Simulation summary

Compound & Space group & System & Theory & Remark & Result \\
\hline
ordered Hg₀.₂₅Cd₀.₇₅S₀.₂₅Te₀.₇₅ & P3m1 & - & hybrid DFT (HSE06) & - & computed band-gap energy 0.6 eV \\
Sr₂TeI₂ & P-3m1 & under biaxial strain of +1% in the (0001) plane & r2SCAN+D3(BJ) & - & min. optical phonon freq. at Γ (imag. as negative) 44.96 cm⁻¹ \\
CaO₂ & Cmcm & - & TM & - & computed minimum vertical band gap 2.873 eV \\
BiCsSTe & R3m & - & GW (G0W0 from r2SCAN) & - & computed minimum vertical band gap 2.233 eV \\
BiN₂F₅ & Immm & applied [010]–[100] shear of +1.2% & HSEsol & - & computed band-gap energy 4.4 eV \\
AlMgCu₆ & P-6m2 & - & rMS-RPBEl & - & formation energy -0.1 eV/atom \\
AlPt₂Mg & I4/mmm & at the lattice parameters of MgPt₂In & HISS+SOC & - & computed band-gap energy 0.0 eV \\
CdAg₂GeSeTe₃ & Cm & under uniaxial strain of +2% in the [100] direction & SG4 & without LO-TO splitting & ω_max(Γ) 237 cm⁻¹ \\